Q: What does r2SCAN+rVV10 give for In2AlP3 (Imm2)?
A: The net moment is 0.00 μB/atom.

Q: What does r2SCAN+rVV10 give for the Ag₂F(01-11)/ZnSb(001) interface (remark: this method failed a lab check: work of separation)?
A: The work of separation is 1.09 J/m².